DFT-HSE06 run on α-Al2O3, H interstitial paired with a Zn-for-Al substitution finished: binding energy (positive if they attract) (Fermi level at the valence band's top) = 0.24 eV, binding energy (positive if they attract) (Fermi level at mid-gap) = 0.89 eV, binding energy (positive if they attract) (Fermi level at the conduction band's bottom) = -0.20 eV, binding energy (positive if they attract) (between neutral defects) = 5.94 eV
DFT-HSE06 run on 4H-SiC, antisite Si on the C sublattice paired with a Ga-for-Si substitution (remark: Ga_Si–Si_C(+1) can rearrange into a lower defect; Ga_Si–Si_C can rearrange into a lower defect) finished: binding energy (positive if they attract) (Ga_Si(0) + Si_C(+1) → Ga_Si–Si_C(+1)) = 1.30 eV
PBE0 run on monoclinic ZrO2 [P21/c], Mg on Zr's site next to Ta on Zr's site (remark: the host may rearrange around Mg_Zr–Ta_Zr(+1)) finished: binding energy (positive if they attract) (Mg_Zr(0) + Ta_Zr(+1) → Mg_Zr–Ta_Zr(+1)) = 0.13 eV
DFT-HSE06 run on bixbyite In2O3, Ge-for-In substitution paired with a C-for-O substitution (remark: the host may rearrange around C_O–Ge_In(+7); C_O–Ge_In(+7) may not be converged; C_O(+6) may not be converged) finished: binding energy (positive if they attract) (Fermi level at the host's own trapped hole's level) = -1.33 eV
DFT-HSE06 run on wurtzite ZnO, S-for-O substitution paired with a Na-for-Zn substitution (remark: a level of Na_Zn may be missing) finished: binding energy (positive if they attract) (Fermi level at mid-gap) = -0.17 eV, binding energy (positive if they attract) (Fermi level at the conduction band's bottom) = -0.17 eV, binding energy (positive if they attract) (between neutral defects) = 0.51 eV
DFT-HSE06 run on α-quartz SiO2, vacant Si site paired with a Hf-for-Si substitution (remark: the host may rearrange around Hf_Si–v_Si(-1); Hf_Si–v_Si can rearrange into a lower defect) finished: binding energy (positive if they attract) (Hf_Si(0) + v_Si(-1) → Hf_Si–v_Si(-1)) = 4.28 eV
DFT-HSE06 run on cubic GaAs, Sn-for-Ga substitution paired with a Cu-for-Ga substitution finished: binding energy (positive if they attract) (Cu_Ga(-1) + Sn_Ga(+1) → Cu_Ga–Sn_Ga(0)) = 0.37 eV, binding energy (positive if they attract) (Cu_Ga(-2) + Sn_Ga(+1) → Cu_Ga–Sn_Ga(-1)) = 0.60 eV
DFT-r2SCAN run on cubic Y2O3, Zr-for-Y substitution paired with a Zr-for-Y substitution finished: binding energy (positive if they attract) (Zr_Y(+1) + Zr_Y(+1) → Zr_Y–Zr_Y(+2)) = -0.30 eV, binding energy (positive if they attract) (Zr_Y(0) + Zr_Y(0) → Zr_Y–Zr_Y(0)) = 0.21 eV, binding energy (positive if they attract) (Zr_Y(-1) + Zr_Y(0) → Zr_Y–Zr_Y(-1)) = 0.18 eV, binding energy (positive if they attract) (Zr_Y(-1) + Zr_Y(-1) → Zr_Y–Zr_Y(-2)) = -0.03 eV
DFT-HSE06 run on monoclinic HfO2 [P21/c], Si on Hf's site next to Ti on Hf's site (remark: the host may rearrange around Si_Hf–Ti_Hf(+2)) finished: binding energy (positive if they attract) (Fermi level at the host's own trapped hole's level) = 0.42 eV
DFT-r2SCAN run on cubic Sc2O3 [#206], H interstitial paired with a Zr-for-Sc substitution finished: binding energy (positive if they attract) (Zr_Sc(+1) + H_i(+1) → Zr_Sc–H_i(+2)) = -0.21 eV, binding energy (positive if they attract) (Zr_Sc(+1) + H_i(-1) → Zr_Sc–H_i(0)) = 0.45 eV, binding energy (positive if they attract) (Zr_Sc(-1) + H_i(-1) → Zr_Sc–H_i(-2)) = -0.06 eV
DFT-HSE06 run on diamond cubic Si [Fd-3m], B on Si's site next to interstitial Co finished: binding energy (positive if they attract) (B_Si(-1) + Co_i(+1) → B_Si–Co_i(0)) = 0.45 eV
DFT-HSE06 run on 2H-MoS2 [#194], Ta-for-Mo substitution paired with a N-for-S substitution finished: binding energy (positive if they attract) (N_S(0) + Ta_Mo(-1) + h⁺ → N_S–Ta_Mo(0)) = 0.35 eV, binding energy (positive if they attract) (N_S(0) + Ta_Mo(-1) → N_S–Ta_Mo(-1)) = 0.07 eV, binding energy (positive if they attract) (N_S(-1) + Ta_Mo(-1) → N_S–Ta_Mo(-2)) = -0.47 eV
DFT-HSE06 run on InGaZnO4 [P2/m], Al on Zn's site next to N on O's site, an ordered alloy (remark: Al_Zn–N_O(+5) has rearranged away from the named sites; Al_Zn–N_O(+5) may not be converged; the host may rearrange around Al_Zn–N_O(+5); N_O(+4) may not be converged) finished: binding energy (positive if they attract) (Al_Zn(+1) + N_O(+4) → Al_Zn–N_O(+5)) = -1.94 eV
DFT-HSE06 run on hexagonal GeO2, N-for-O substitution paired with an Al-for-Ge substitution finished: binding energy (positive if they attract) (Al_Ge(0) + N_O(+1) → Al_Ge–N_O(+1)) = 1.98 eV, binding energy (positive if they attract) (Al_Ge(0) + N_O(0) → Al_Ge–N_O(0)) = 1.16 eV, binding energy (positive if they attract) (Al_Ge(-1) + N_O(0) → Al_Ge–N_O(-1)) = -0.34 eV, binding energy (positive if they attract) (Al_Ge(-1) + N_O(-1) → Al_Ge–N_O(-2)) = -1.23 eV
PBE0 run on beta-Ga2O3 [C2/m], C on O's site next to interstitial H (remark: C_O–H_i(+5) may not be converged; the host may rearrange around C_O–H_i(+5)) finished: binding energy (positive if they attract) (C_O(+4) + H_i(+1) → C_O–H_i(+5)) = -1.36 eV
PBE0 run on ZrSiO4 [I41/amd], La on Zr's site next to a vacancy of O finished: binding energy (positive if they attract) (La_Zr(0) + v_O(+2) → La_Zr–v_O(+2)) = 0.84 eV, binding energy (positive if they attract) (La_Zr(-1) + v_O(+2) → La_Zr–v_O(+1)) = 1.19 eV, binding energy (positive if they attract) (La_Zr(-1) + v_O(0) → La_Zr–v_O(-1)) = 0.55 eV, binding energy (positive if they attract) (La_Zr(-1) + v_O(-1) → La_Zr–v_O(-2)) = 0.19 eV
DFT-HSE06 run on MgO [Fm-3m], F on O's site next to F on O's site finished: binding energy (positive if they attract) (Fermi level at the valence band's top) = -0.45 eV, binding energy (positive if they attract) (Fermi level at mid-gap) = -0.45 eV, binding energy (positive if they attract) (Fermi level at the conduction band's bottom) = 0.66 eV, binding energy (positive if they attract) (between neutral defects) = 0.66 eV
PBE0 run on monoclinic ordered Hf0.5Zr0.5O2 [#7], vacant O site paired with a Si-for-Hf substitution, an ordered alloy finished: binding energy (positive if they attract) (Si_Hf(0) + v_O(+2) → Si_Hf–v_O(+2)) = 1.39 eV, binding energy (positive if they attract) (Si_Hf(0) + v_O(0) → Si_Hf–v_O(0)) = 0.70 eV, binding energy (positive if they attract) (Si_Hf(-1) + v_O(0) → Si_Hf–v_O(-1)) = 0.85 eV
DFT-r2SCAN run on wurtzite AlN, S-for-N substitution paired with a S-for-N substitution finished: binding energy (positive if they attract) (S_N(+1) + S_N(+1) → S_N–S_N(+2)) = -0.59 eV, binding energy (positive if they attract) (S_N(0) + S_N(+1) → S_N–S_N(+1)) = -0.07 eV, binding energy (positive if they attract) (S_N(0) + S_N(0) → S_N–S_N(0)) = -0.02 eV
DFT-HSE06 run on HfSiO4 [I41/amd], F on O's site next to N on O's site (remark: F_O–N_O(+5) may not be converged; the host may rearrange around F_O–N_O(+5); N_O(+5) may not be converged; the host may rearrange around N_O(+5)) finished: binding energy (positive if they attract) (Fermi level at the valence band's top) = -2.38 eV
DFT-HSE06 run on hexagonal La2O3 [P-3m1], F on O's site next to interstitial O (remark: the host may rearrange around F_O–O_i(0); a level of F_O(0) may be missing) finished: binding energy (positive if they attract) (between neutral defects) = 2.21 eV
DFT-HSE06 run on romarchite (SnO), vacant O site paired with a F-for-O substitution finished: binding energy (positive if they attract) (F_O(+1) + v_O(+2) → F_O–v_O(+3)) = -0.17 eV, binding energy (positive if they attract) (F_O(+1) + v_O(0) → F_O–v_O(+1)) = -0.01 eV
DFT-r2SCAN run on wurtzite GaN, H interstitial paired with the H interstitial finished: binding energy (positive if they attract) (H_i(+1) + H_i(+1) → H_i–H_i(+2)) = -0.29 eV, binding energy (positive if they attract) (H_i(-1) + H_i(+1) → H_i–H_i(0)) = 1.77 eV
DFT-r2SCAN run on C [Fd-3m], Be on C's site next to a vacancy of C finished: binding energy (positive if they attract) (Be_C(0) + v_C(+1) → Be_C–v_C(+1)) = 4.34 eV, binding energy (positive if they attract) (Be_C(0) + v_C(0) → Be_C–v_C(0)) = 5.00 eV, binding energy (positive if they attract) (Be_C(-1) + v_C(0) → Be_C–v_C(-1)) = 4.12 eV, binding energy (positive if they attract) (Be_C(-2) + v_C(0) → Be_C–v_C(-2)) = 3.62 eV